- 4H-silicon carbide, point defect $\mathrm{B_{i}}$, 4H polytype, charge 0, spin 1/2, about Cs symmetry, nucleus: C with 4 Si at 1.88 to 1.91 Å, 2.99 Å from the atom with the most spin: hybrid DFT (HSE06) (remark: this charge is never the stable one) isotropic ¹³C hyperfine coupling a 11.0 MHz, axial ¹³C hyperfine coupling b (A∥ = a + 2b) 0.97 MHz, net spin on the atom (in its Voronoi cell) 0.008 electrons, net s spin on the atom (in its PAW sphere) 0.002 electrons, net p spin on the atom (in its PAW sphere) 0.002 electrons